Task: estimate the PBEsol ΔSCF on r²SCAN+rVV10 geometries result for a surface Rh atom (bonded to 9 Rh, and to O of the adsorbate; level with the adsorbate-free surface's top heavy atom) beside intact adsorbed dicobalt hexacarbonyl tert-butylacetylene on clean Rh(111) surface (coverage = 1.01/nm2) (remark: its lab check passed, but had no case like this; at best metastable, as a reacted form is lower).
Answer: core-level Rh 3d5/2 binding energy (from the Fermi level, calibrated to one measured line) 306.86 eV and core-level Rh 3d5/2 binding-energy shift (relative to the substrate's own line) -0.36 eV